When trigonal Hf₃Mo₂C₄ (space group P3̄m1) is calculated with r²SCAN, the energy of formation is -0.7 eV/atom.
When tetragonal URuSb₂ (space group P4/nmm) is calculated with r²SCAN, the energy of formation is -0.5 eV/atom.
We ran r²SCAN on trigonal NiCu₂Be₃ (space group P3̄m1) and found that its energy of formation is -0.2 eV/atom.
We ran GGA-PBE on rhombohedral Pd₃AuGa₄ (space group R3) and found that its energy of formation is -0.5 eV/atom.
We ran GGA-PBE on trigonal RbCu₄S₄ (space group P3̄m1) and found that its energy of formation is -0.4 eV/atom.
We ran GGA-PBE on tetragonal Th₂Sn (space group I4/mcm) and found that its energy of formation is -0.4 eV/atom.
When KPt2P2 (space group C2/m) is calculated with r²SCAN, the energy of formation is -0.6 eV/atom.
When CsNaMg(CO3)2 (space group R-3) is calculated with HSE06+D3, the energy of formation is -2.0 eV/atom.